Calculated properties

α-Ga2O3 [No. 167], (0001) face, 4.5 Å film by PBEsol → γ_surf 1.19 J/m^2
Sc2YInO6 [No. 146] by PBE → average electron effective mass 0.53 m0